the reaction Cu(vtms)* → Cu* + vtms* on Al/Cu-terminated η2-CuAl(001) (axes b < c < a) (vtms: vinyltrimethylsilane, SiC5H12) was studied in rev-vdW-DF2 (remark: DFT didn't follow the whole path), where its transition-state Cu–C bond length for the bond being broken equals 2.12 Å, its transition-state imaginary-mode wavenumber with immobile slab atoms, sign dropped equals 40 1/cm, its Q_ads^TS (Bader, net) equals -1.62 e and its zero-point energy correction to the forward activation energy equals -0.02 eV.